First-principles data

melt-quenched amorphous silicon calcium oxynitride (Ca/(Si+Ca) = 0.07, N/(N+O) = 0.51) by r²SCAN+rVV10 (remark: a learned potential made the glass) => material density 2.70 g/cm3
melt-quenched amorphous Se0.95Ag0.05 by r²SCAN+rVV10 (remark: a learned potential made the glass) => material density 4.539 g/cm3, Young's modulus 15.341 GPa, average coordination number 2.242, average bond distance 2.418 Å, energy of formation from the elements 0.092 eV/atom
melt-quenched amorphous Si0.62Al0.33La0.05O1.81 by a learned potential => mass density ρ_m 2.574 g/cm3, atomic density 70.038 atoms/nm³, average cation coordination number 4.206
amorphous Fe57Co30Ta13 by r2SCAN (remark: a learned potential made the glass) => material density 9.732 g/cm3, average coordination number 12.705, average bond distance 2.617 Å, energy of formation from the elements 0.084 eV/atom
melt-quenched amorphous Hf0.42Al0.22La0.19Zr0.17O1.79 by r²SCAN+rVV10 (remark: a learned potential made the glass) => material density 7.07 g/cm3
melt-quenched amorphous Sb0.41Te0.33Ge0.26 by r²SCAN+rVV10 (remark: a learned potential made the glass) => material density 5.910 g/cm3, Young's modulus 33.557 GPa, average coordination number 3.113, average bond distance 2.791 Å, energy of formation from the elements 0.087 eV/atom
melt-quenched amorphous aluminum zirconium hafnium oxynitride (Zr/(Al+Zr+Hf) = 0.14, Hf/(Al+Zr+Hf) = 0.12, N/(N+O) = 0.5) by r²SCAN+rVV10 (remark: a learned potential made the glass) => material density 4.547 g/cm3, Young's modulus 178.563 GPa, average cation coordination number 4.591, average bond distance 1.949 Å, energy of formation from the elements -2.329 eV/atom
melt-quenched amorphous Se0.53Te0.4Ge0.07 by r²SCAN+rVV10 (remark: a learned potential made the glass) => material density 4.941 g/cm3, Young's modulus 16.491 GPa, average coordination number 2.237, average bond distance 2.556 Å, energy of formation from the elements 0.042 eV/atom
melt-quenched amorphous Hf0.71Ti0.29O2 by r²SCAN+rVV10 (remark: a learned potential made the glass) => material density 7.99 g/cm3
a-Nb-Ge (30 at.% Ge, balance Nb) by r2SCAN (remark: a learned potential made the glass) => material density 8.22 g/cm3
amorphous Sn62Zn38 oxide by r²SCAN+rVV10 (remark: a learned potential made the glass) => material density 6.30 g/cm3
melt-quenched amorphous aluminum silicon boron oxynitride (Si/(Al+Si+B) = 0.21, B/(Al+Si+B) = 0.19, N/(N+O) = 0.12) by r²SCAN+rVV10 (remark: a learned potential made the glass) => material density 2.796 g/cm3, Young's modulus 122.781 GPa, average cation coordination number 4.127, average bond distance 1.725 Å, energy of formation from the elements -2.761 eV/atom
amorphous Si54Y26Mg20 oxide by r²SCAN+rVV10 (remark: a learned potential made the glass) => material density 3.321 g/cm3, Young's modulus 90.883 GPa, average cation coordination number 4.791, average bond distance 1.947 Å, energy of formation from the elements -3.223 eV/atom
melt-quenched amorphous silicon strontium oxynitride (Sr/(Si+Sr) = 0.21, N/(N+O) = 0.23) by a learned potential => mass density ρ_m 2.995 g/cm3, atomic density 71.694 atoms/nm³, average cation coordination number 4.608
melt-quenched amorphous Al0.93Si0.07O1.53 by r²SCAN+rVV10 (remark: a learned potential made the glass) => material density 3.18 g/cm3
a-Zr0.51Nb0.49 by r2SCAN (remark: a learned potential made the glass) => material density 7.335 g/cm3, average coordination number 12.614, average bond distance 3.109 Å, energy of formation from the elements 0.170 eV/atom
amorphous Ni66Si34 by r2SCAN (remark: a learned potential made the glass) => material density 7.276 g/cm3, average coordination number 11.788, average bond distance 2.476 Å, energy of formation from the elements -0.411 eV/atom
melt-quenched amorphous Al0.46La0.24B0.16Si0.14O1.57 by r²SCAN+rVV10 (remark: a learned potential made the glass) => material density 3.86 g/cm3
melt-quenched amorphous Si0.38Se0.33As0.29 by r²SCAN+rVV10 (remark: a learned potential made the glass) => material density 3.58 g/cm3
melt-quenched amorphous silicon yttrium aluminum oxynitride (Y/(Si+Y+Al) = 0.42, Al/(Si+Y+Al) = 0.09, N/(N+O) = 0.1) by a learned potential => mass density ρ_m 3.737 g/cm3, atomic density 75.069 atoms/nm³, average cation coordination number 5.120
amorphous Hf60Lu40 oxynitride with 50% N by r²SCAN+rVV10 (remark: a learned potential made the glass) => material density 9.80 g/cm3
a-Hf-Cu (40 at.% Cu, balance Hf) by r2SCAN (remark: a learned potential made the glass) => material density 12.3 g/cm3
melt-quenched amorphous Sn0.75Mg0.16Zn0.09O1.75 by r²SCAN+rVV10 (remark: a learned potential made the glass) => material density 6.097 g/cm3, Young's modulus 125.592 GPa, average cation coordination number 5.606, average bond distance 2.059 Å, energy of formation from the elements -1.879 eV/atom
melt-quenched amorphous Hf0.65La0.19Ti0.16O1.9 by r²SCAN+rVV10 (remark: a learned potential made the glass) => material density 7.99 g/cm3